First-principles data

When monoclinic AgHgSbSe2 (No. 11) is calculated with r2SCAN+rVV10 with the gap of HSE06, with independent particles, the film's extinction coefficient k at 248 nm is 1.95 and the film's refractive index n at 248 nm is 1.69.

We ran r2SCAN, with independent particles on Pu2AlSi2 (Immm) and found that its film's extinction coefficient k at 248 nm is 2.43 and its film's refractive index n at 248 nm is 2.19.

When bixbyite In2O3 is calculated with r2SCAN with the gap of HSE06, with independent particles, the film's extinction coefficient k at 248 nm is 0.38 and the film's refractive index n at 248 nm is 2.16.

When Sb4Se2S (R-3m) is calculated with r2SCAN+D4, with independent particles, the film's extinction coefficient k at 248 nm is 2.68 and the film's refractive index n at 248 nm is 1.08.